Computed values

## Rb2TbYO4 (P-3m1), rubidium-on-terbium antisite defect
r2SCAN with HSE06 band edges results
remark: further charges may be stable
number of unpaired electrons outside 4f shells in charge state -1: 1
number of unpaired electrons outside 4f shells in charge state -2: 0.00

## YScO3 (Ibca), yttrium-on-scandium antisite defect, Wyckoff position 8c at (0.46, 0, 0.25)
DD-RSH-CAM results
acceptor level (0/-) above E_v: 6.27 eV
acceptor level (0/-) below E_c: 0.68 eV

## orthorhombic perovskite YGaO3, interchange of one Ga atom and one Y atom, charge: 0
r²SCAN results
energy cost of swapping two nearby atoms: 2.64 eV

## VMo2O6(110) (P4_2/mnm), O-terminated, with 2 O beneath
r²SCAN results
direction-averaged surface stress (tensile positive): 0.0 N/m

## RbSmO2 (R-3m), vacant rubidium site, under the most favorable growth conditions for the defect
r2SCAN with HSE06 band edges results
remark: further charges may be stable
defect formation energy E^f for a mid-gap Fermi level: 0.01 eV

## SrNb8O14(110) (Pbam), Nb-terminated, with 2 O beneath, from the bulk band edges
HSE results
E_vac − E_CBM: 3.92 eV

## Mg2NbRh3(10-12) (P-3m1), Mg2NbRh3-terminated, with Mg2NbRh3 beneath
r²SCAN results
direction-averaged surface stress (tensile positive): 1.9 N/m

## Ca2Al2Hf2O9 (Pbcn), N on O's site, site 4c at 0 0.48 0.25
DD-RSH-CAM results
donor level (+/0) above E_v: 3.01 eV
donor level (+/0) below E_c: 5.48 eV
acceptor level (0/-) above E_v: 3.89 eV
acceptor level (0/-) below E_c: 4.61 eV

## CoW2Cl10 (Cc)
r2SCAN+U+rVV10 results
volume per atom: 24.4 Å³ per atom

## Ba4Sb2SiSe11 (Cmc21), (010) surface, ending in Si over 2 Se and Se, from the bulk band edges
HSE results
VBM depth below vacuum: 5.55 eV

## Ba2IrCuAl4 (Amm2)
r²SCAN results
calculated electronic band gap E_g with SOC included: 0.00 eV

## CaZn3O4 (Cm), lithium at the zinc position, position 2a, x/a = 0.24, y/b = 0, z/c = 0.89
r2SCAN with HSE06 band edges results
acceptor level (0/-) above E_v: 0.92 eV
acceptor level (0/-) below E_c: 2.10 eV

## CdTe, complex formed by sodium at the cadmium position and phosphorus at the tellurium position
HSE results
remark: the host may rearrange around Na_Cd–P_Te(+2)
total magnetic moment in charge state +2: 0 Bohr magnetons

## BaTa2O6 (P-31m), vacant tantalum site
HSE results
triple donor level (3+/2+) above E_v: 0.33 eV
triple donor level (3+/2+) below E_c: 5.60 eV
acceptor level (0/-) above E_v: 2.04 eV
acceptor level (0/-) below E_c: 3.89 eV
double acceptor level (-/2-) above E_v: 2.81 eV
double acceptor level (-/2-) below E_c: 3.12 eV

## LiH (Fm-3m), H vacancy
r2SCAN with HSE06 band edges results
number of unpaired electrons in the +1 charge state: 0.00
number of unpaired electrons in the 0 charge state: 1

## Y2MgCu2 (P4/mbm), copper hopping between interstitial positions, path: the easiest
r2SCAN on a learned potential's paths results
migration barrier: 0.42 eV

## Ba2BiFeSe5 (Pnma), neutral vacant selenium site, under selenium-rich conditions, 8d position at fractional coordinates 0.06, 0.54, 0.69
r2SCAN+rVV10 results
formation energy before relaxation: 2.53 eV
variation of the total magnetic moment: 2 Bohr magnetons

## Ge(TeO3)2 (P2_1/c), promethium at the tellurium position
r2SCAN with HSE06 band edges results
remark: further charges may be stable
ZPL position for electron capture by a center of charge 0: 3.84 eV
relaxation energy for electron capture in charge state 0: 1.23 eV
mean phonon energy E_ph for capture of an electron by the 0 charge state: 49 meV
lower limit on the Huang–Rhys factor for electron capture by a center of charge 0: 25.0
classical CC-diagram barrier to nonradiative electron trapping by a defect of charge 0: 1.38 eV
PL band maximum ħω_max for radiative capture of a CBM electron in charge state 0: 2.61 eV

## Cu2Cd0.333Zn0.667GeSe4 (I-42m), random alloy
r²SCAN results
energy of mixing: 1.6 meV/atom
Ω (regular solution model): 0.056 eV per shared site
density: 5.58 g cm⁻³
excess volume over the linear Vegard interpolation between end members: 0.0 %

## Ti2Pt2SnSi (Pm), hole trapped by its own lattice distortion
r²SCAN results
remark: no self-trapped carrier was found
trapping energy E_trap: 0.00 eV

## RbNaO(101) (P4/nmm), Rb-terminated, with Na beneath
r²SCAN results
lowest empty surface level below the bottom of the conduction band: 1.60 eV
direction-averaged surface stress (tensile positive): 1.3 N/m

## kermesite (Sb2OS2), tin at the antimony position, 2i site, fractional coordinates 0.33, 0.85, 0.59, growth regime where this defect forms most readily
r2SCAN+rVV10 with HSE06 band edges results
remark: further charges may be stable
defect formation energy E^f for a mid-gap Fermi level: 0.99 eV

## Ba3P2Se8 (P2_1/c), self-trapped electron polaron
r2SCAN+rVV10 results
remark: no self-trapped carrier was found
trapping energy E_trap: 0.00 eV

## CaIn2O4(311) (Fd-3m), terminated by a half layer of In, with 3 O beneath, from the bulk band edges
r²SCAN results
VBM depth below vacuum: 5.85 eV

## Bi2O2(SO4) (C2/c), (20-1) slab, O-terminated, with 2 O beneath, from the bulk band edges
HSE results
VBM depth below vacuum: 7.21 eV

## AgAuO2 (P2_1/c), nickel at the silver position, assuming phase equilibrium with the bulk decomposition products
r2SCAN with HSE06 band edges results
defect formation energy E^f for a mid-gap Fermi level: 2.30 eV

## Ba2LaNbO6 (C2/m), magnesium at the lanthanum position
HSE results
triple donor level (3+/2+) above E_v: 0.37 eV
triple donor level (3+/2+) below E_c: 4.21 eV
transition level (2+/-) above E_v: 1.22 eV
transition level (2+/-) below E_c: 3.36 eV

## luzonite-type InGa3P4 (P-43m), Er on In's site, in the growth that favours it most
r2SCAN with HSE06 band edges results
energy of formation for net charge +1 with the electron chemical potential at the VBM: 2.73 eV
energy of formation for net charge 0 with the electron chemical potential at the VBM: 2.16 eV
energy of formation for net charge -1 with the electron chemical potential at the VBM: 4.68 eV

## CaV0.25Mn0.75O3 (Pnma), disordered solid solution
HSE results
calculated bandgap: 1.26 eV

## InP, complex formed by beryllium at the indium position and a phosphorus-on-indium antisite defect
HSE results
complex binding energy (positive means attraction) for E_F at the VBM: 0.49 eV
complex binding energy (positive means attraction) for E_F at midgap: 0.49 eV
complex binding energy (positive means attraction) for E_F at the CBM: 0.17 eV
complex binding energy (positive means attraction) for neutral pair from neutral constituents: 1.43 eV

## Sr2Fe3O3Se2 (Pbam), (110) surface, ending in Fe over O, from the bulk band edges
r²SCAN results
VBM depth below vacuum: 4.40 eV

## MnRu6Si5 (Cmmm), (001) surface, ending in half a plane of Si over 3 Ru
r²SCAN results
workfunction: 4.82 eV